Computed values

| crystal | symmetry | system | functional | remark | result |
|---|---|---|---|---|---|
| MoSi2 | I4/mmm | Cl trapped at a vacancy of Mo | r²SCAN+rVV10 on rescaled r²SCAN geometries | not checked against measurements | log10 of the vacancies per host atom needed to trap half of the Cl (100 °C) -80.4; log10 of the vacancies per host atom needed to trap half of the Cl (400 °C) -44.5; log10 of the vacancies per host atom needed to trap half of the Cl (800 °C) -27.8 |
| adsorbed SiH4 reacting with adsorbed I to give adsorbed SiH3 plus adsorbed HI on the Si-terminated (110) surface of Mo3Si precovered with 5.9 I per nm² | - | 1.35 nm² surface supercell | RPBE//rev-vdW-DF2 | - | activation barrier from the separately adsorbed reactants 1.73 eV |
| amorphous InGaZnO_x (In/Ga/Zn molar ratio 2/1/3) | - | In atom (bonded to 5 O at 2.09 to 2.19 Å), quenched structure 5, no defects | r²SCAN with semicore states | such values missed their lab check, which had only other elements; a learned potential made the glass | quadrupole coupling C_Q of ¹¹⁵In 323 MHz |
| reaction Rh(CH2CHCHCH2)(Cp)* → Rh(Cp)* + CH2CHCHCH2* on Rh(111) | - | - | rev-vdW-DF2 | this method missed its lab check; an adsorbate's ring lies on the surface, and has nearly left its metal; DFT didn't follow the whole path | activation barrier from the adsorbed reactant 0.64 eV |
| cubic O3Y2 | - | defect pair of Ca on the Y site and Hf on the Y site (Ca_Y–Hf_Y), charge -1, spin 1/2, on the Y site with 6 O at a mean 2.28 Å and the Y site with 6 O at a mean 2.28 Å, about C1 symmetry, nucleus: Y with 6 O at 2.27 to 2.35 Å, with the most spin | PBEsol on HSE06 geometries | hardly checked against measurements for such a metal; the orbital term is left out, and may be large; the isotropic part lacks core polarization | isotropic ⁸⁹Y hyperfine coupling a -50.3 MHz; axial ⁸⁹Y hyperfine coupling b (A∥ = a + 2b) -1.87 MHz |
| amorphous InGaZnO4 surface model (OH coverage = 6.9 nm⁻²) | - | band of the antisymmetric W-F stretch of F bonded to W (the higher in wavenumber of 2 such; 2 modes per cell) at the reacting site after the step O-WF5* + H2O → O-WF4(OH)* + HF (earlier: WF6 binds at O-H and loses F as HF), 1.2 nm² supercell | PBEsol | not checked against measurements; one small patch, and a learned potential made the glass; the product may have lower forms; less sure, as it couples to atoms that were held | infrared intensity (per cell, field normal to the surface) 15 km/mol |
| diamond-cubic Ge | Fd-3m | defect pair of a Bi substitutional and a Si substitutional (Bi_Ge–Si_Ge), expt. lattice, Q = +1 | r²SCAN | - | Bader charge of Ge (mean over 3 atoms 3.0 Å from the defect's centre) -0.08 e; Bader charge of Ge (mean over 3 atoms 3.4 Å from the defect's centre) -0.01 e; Bader charge of Ge (mean over 6 atoms 4.1 Å from the defect's centre) 0.01 e; Bader charge of Ge (mean over 3 atoms 5.0 Å from the defect's centre) 0.00 e |
| clean GaAs(110) | - | reaction SbH3(g) → SbH2* + H* (dissociative adsorption; SbH2 goes to the Ga atom and H to the As atom) at two bonded surface atoms (bare Ga and bare As), 1.35 nm² cell | r²SCAN+rVV10 | - | Sb-Ga distance at the transition state (a bond that the reaction forms) 2.81 Å; H-As distance at the transition state (a bond that the reaction forms) 1.89 Å; Sb-H distance at the transition state (a bond that the reaction breaks) 2.22 Å; lower bound on the transition state's imaginary frequency 556 cm-1 |
| unpassivated Ti(0001) surface | - | reaction CoCp(CO)2 → Co(C5H5)(CO)* + CO* (dissociative adsorption), surface cell area 1.19 nm² | RPBE//r²SCAN+rVV10 | r2SCAN+rVV10 missed its lab check on barriers; its electronic state is in doubt; may bind too weakly, as it quenches the slab's magnetism in r2SCAN+rVV10; r2SCAN+rVV10's magnetism here may be an artefact | activation barrier (from the adsorbed state) 0.67 eV |
| interstitial H near the interface of SiO2 on relaxed Si0.25Ge0.75(001) | - | in the Si0.25Ge0.75, 8.6 Å from interface 1, relaxed at charge +1 with bonds to 1 Ge + 1 Si and at charge -1 with bonds to 1 Si | HSE06 | one site in one model; a metastable level; this method missed its lab check | transition level above valence band of amorphous SiO2 (0/-1) 4.47 eV; transition level below conduction band of amorphous SiO2 (0/-1) 3.00 eV |
| amorphous InGaZnO_x (In/Ga/Zn molar ratio 2/3/1) | - | Ga atom (bonded to 4 O; 2.77 Å from the defect) at interstitial H (charge -1; as a hydroxyl; nearest metals Ga at 2.4 Å, Ga at 2.5 Å, In at 2.6 Å, Ga at 2.8 Å and In at 3.2 Å) | LAK on r²SCAN geometries | such values missed their lab check; a learned potential made the glass; the structure isn't a minimum in HSE06; metals trap two of the electrons, and in HSE06 such forms are almost never as stable as charge +1 | quadrupole coupling C_Q of ⁷¹Ga 18.9 MHz |
| cluster of 5 Zn atoms on a MoS2 monolayer | - | not reacted with the substrate | PBEsol | the same calculation in r2SCAN+rVV10 missed its lab check; a larger cell may hold a lower, longer shape | energy of the heaped or upright form less the flat-lying form 0.14 eV |
| Si–C bond cleavage by aqueous NH2O⁻ in the low-k organosilicate cluster model Si(OSiH3)2(OH)-CH3 | - | with 3 extra explicit water molecules and 1 M etchant, via an associative route | B3LYP-D4/C-PCM | this method missed its lab check; B3LYP-D4 and ωB97M-V disagree, so the saddle may be misplaced | Gibbs energy rise at 25 °C (between the two points that set ωB97M-V's barrier) 186.5 kJ/mol |
| reaction Ir(EtCp)(cod)* → Ir(EtCp)* + cod* on Ir(111) precovered with 3.7 CO per nm² | - | 1.61 nm² cell, cod: 1,5-cyclooctadiene | r²SCAN+rVV10//rev-vdW-DF2 | the same calculation in rev-vdW-DF2 missed its lab check on clean surfaces' barriers; the barrier may be too high, as the path starts above the reactants' lowest state; a lower path, on which other bonds change too, may exist; DFT didn't follow the whole path; it binds differently on the clean surface; the clean surface's value is doubtful | energy of the transition state less that on the clean surface, both relative to the gas 0.05 eV |
| a rearranged form of bare C54-TiSi2(001), after adsorbing 11.5 S per nm² | - | 1.57 nm² cell | r²SCAN+rVV10 | a rebuilt layer, which a real surface needn't reach | mean Bader charge before the modification (surface Ti bonded to 3 S of the added atoms) 1.25 e; mean Bader charge after the modification (surface Ti bonded to 3 S of the added atoms) 1.44 e; mean length of the intact back bonds to Si, Ti before the modification (surface Ti bonded to 3 S of the added atoms) 2.630 Å; mean length of the intact back bonds to Si, Ti after the modification (surface Ti bonded to 3 S of the added atoms) 2.721 Å |
| elementary step Al(CH3)3* → Al(CH3)2* + CH3* on CoAl(110) (Al/Co termination) precovered with 6.6 Cl per nm² | - | 0.91 nm² surface supercell | r²SCAN+rVV10//rev-vdW-DF2 | this method puts whole depositions too far uphill; the slab's lower magnetic state isn't used | reaction energy (each species adsorbed separately) -0.78 eV |